r2SCAN+rVV10 gives HfSn₃O₅ (hafnium tin oxide) [Pcca] a formation energy of -2.19 eV/atom.

DFT-PBEsol predicts that Ti₃BO(131) [Cmcm] has a surface energy of 2.40 J/m2.

r2SCAN+rVV10 gives cinnabar-type mercury selenide a density of 8.89 g/cm³ and a cohesive energy of 1.98 eV/atom. Experiment gives HgSe (F-43m) a density of 8.25 g/cm³ (300 K) and a cohesive energy of 1.82 eV per atom (298 K).

DFT-r2SCAN gives the Mn-Au compound MnAu [P4/mmm] a net magnetic moment of 0.00 μB/atom.